DFT results

LaCuZn2 [Cmcm] was studied in DFT (r2SCAN), where its number of 5d electrons per lanthanum atom in filled states equals 2.9, its DOS-weighted average of E − E_F over occupied La 5d states equals -2.40 eV, its number of 4f electrons per lanthanum atom in filled states equals 0.2, its DOS-weighted average of E − E_F over occupied La 4f states equals -1.55 eV, its number of 3d electrons per copper atom in filled states equals 9.7 and its DOS-weighted average of E − E_F over occupied Cu 3d states equals -3.41 eV.